Calculated properties

At the HSE06 hybrid DFT level, a B-for-O substitution in MgO (magnesium monoxide) shows a distance of the B atom from the lattice site, charge +5 of 1.78 Å.